Crystal  Symmetry  System  Theory  Volume per atom [Å³/atom]
L10 NiPt  P4/mmm  spins ferromagnetic  PBEsol  13